Calculated properties

1. ferroelectric lithium tantalate: PET-OMat-S (machine-learned potential) elastic constant C44 89.02 GPa, Poisson's ratio (Hill average) 0.220, longitudinal speed of sound in a polycrystal 5.715 km/s, transverse speed of sound in a polycrystal 3.426 km/s, elastic Debye temperature 510.2 K [observed: C44 94 GPa (trigonal, single crystal, constant electric field), Poisson's ratio 0.207 (trigonal, 298 K, Hill average of measured adiabatic single-crystal elastic constants), longitudinal speed of sound 6.19 km/s (acoustic velocity for backward Brillouin scattering), transverse speed of sound 3.6 km/s, Debye temperature 452 K (single crystal, diffraction)]